DFT results

| Compound | Space group | Theory | Remark | Result |
|---|---|---|---|---|
| CoFe4Te4 | I4 | r2SCAN | the magnetic order is undecided | maximum local magnetic moment 3.01 Bohr magnetons; net magnetization 0.00 T; absolute spin polarisation at the Fermi level 0.00 % |
| CoZn | I4_1/amd | r2SCAN | the magnetic order is undecided | maximum local magnetic moment 1.66 Bohr magnetons; net magnetization 0.75 T; absolute spin polarisation at the Fermi level 61 %; min(E_non-FM) − EFM 1 meV per magnetic atom |
| Ni5SiO7 | C2/m | r2SCAN+U | - | maximum local magnetic moment 1.70 Bohr magnetons; net magnetization 0.00 T; min(E_non-FM) − EFM -85 meV per magnetic atom |
| Lu5Cu4Zr10N20 | C2/m | r2SCAN | the magnetic order is undecided | maximum local magnetic moment 0.11 Bohr magnetons; absolute spin polarisation at the Fermi level 52 % |